Calculated properties

Calculations on BiScS2 in P2/c with r2SCAN+rVV10 yield a 6s-projected electron count per Bi site in the occupied bands of 1.9, a Bi 6s-band center vs. EF (occupied states) of -10.90 eV, a 6p-projected electron count per Bi site in the occupied bands of 2.7, a Bi 6p-band center vs. EF (occupied states) of -2.94 eV, a 3d-projected electron count per Sc site in the occupied bands of 1.6 and a 3p-projected electron count per S site in the occupied bands of 4.8.
With r2SCAN, we obtain for VCeAsO in P4/nmm a 4s-projected electron count per As site in the occupied bands of 1.5, an As 4s-band center vs. EF (occupied states) of -11.33 eV, a 4p-projected electron count per As site in the occupied bands of 3.8, an As 4p-band center vs. EF (occupied states) of -3.33 eV, a 2p-projected electron count per O site in the occupied bands of 4.6 and an O 2p-band center vs. EF (occupied states) of -4.78 eV.